GFN1-xTB (tight binding) predicts that a neutral Si-on-Mo antisite defect in C4MoSi3 (P3m1, No. 156) (calculated in a cell of 32 atoms) (remark: doubtful: the average over energy may be far from the value at the Fermi level itself, and can even change the other way) has a D(E) averaged from about 0.4 eV below to about 0.4 eV above E_F of 0.216 states/eV per atom.
r²SCAN gives a neutral Be-on-Zn antisite in BeZnSe2 (R3m) (28-atom cell) a calculated largest energy gap near the Fermi level of 3.015 eV and a calculated E_gap (HOMO-LUMO) of 3.015 eV.
PET-OMat-S (machine-learned potential) predicts that the neutral Cu interstitial in cesium hexafluorosilicate (Cs2SiF6) (Fm-3m, No. 225) (36-site supercell, all Δμ = 0 relative to the elemental phases) has a formation enthalpy of 3.64 eV.
PBEsol gives a neutral missing Al atom in AlGaIn2O6 (R3, No. 146) (calculated in a cell of 40 atoms) an average displacement of first-nearest-neighbor atoms away from the defect site of 0.194 Å and a largest displacement of a host atom of 0.233 Å.
RPBE predicts that Cd3Hg3S3Te2Se (P31m) (remark: doubtful) has a polycrystalline shear modulus in the Voigt-Reuss-Hill approximation of 11.99 GPa, an aggregate Young's modulus Y (VRH) of 32.73 GPa, a ν_VRH of 0.365, a polycrystalline longitudinal sound velocity of 3.071 km s⁻¹, a transverse wave speed c_T in a polycrystalline solid of 1.418 km s⁻¹ and a Debye temperature from elastic constants of 150.2 K.
PBEsol gives a neutral missing Ti atom in epsilon-dititanium nitride (supercell size: 24 atoms, chemical potential limit: N-rich) a formation enthalpy of 1.86 eV.
PBE predicts that Pb incorporated on the Al sublattice in strontium lanthanum aluminate (SrLaAlO4) (I4mm, No. 107) (1 out of 5) (remark: doubtful: it includes the strain energy of another functional's geometry) has a substitutional energy of 8.44 eV.
PBEsol predicts that SnGe2SiO8 (C2) has an atomic volume of 15.3 Å³ per atom.